Computed values

Crystal, Space group, Method, Mean energy of a set of vacancies [eV]
FeCo₂B, Pnma, r2SCAN, 1.31
V₄SiSb₂, I4/mcm, r2SCAN, 1.57